DFT results

When Ca2Au2Cu (Immm) is calculated with DFT (r2SCAN), the formation energy from the elements is -0.61 eV atom⁻¹. When HPN2 (P2_12_12_1) is calculated with hybrid DFT (HSE06) (remark: doubtful: it includes the strain energy of another functional's geometry), the formation energy from the elements is -0.43 eV atom⁻¹.